Calculated properties

Li4I3Br in #31 by r2SCAN+rVV10 shifted to the HSE06 gap → RI (long-wavelength limit) 1.78, electronic contribution to the dielectric constant 3.18, real part of the complex refractive index at 589 nm 1.82, long-wavelength Δn 0.007, optical anisotropy Δn (589 nm) 0.009, Abbe number 30
Li2Ni2PtO6 in C2/m by r2SCAN+U shifted to the HSE06 gap → RI (long-wavelength limit) 2.41, electronic contribution to the dielectric constant 5.80, real part of the complex refractive index at 589 nm 2.79, long-wavelength Δn 0.472, optical anisotropy Δn (589 nm) 0.855, E_onset (direct absorption, α = 1/μm) 1.99 eV